First-principles data

formula & symmetry & case & method & out-of-plane strain ε_⊥ for the (0001) orientation [%] \\
\hline
Ni₃Pd₄ & R3̄m, #166 & (0001) in-plane biaxial strain of +1% & PBEsol & -0.779 \\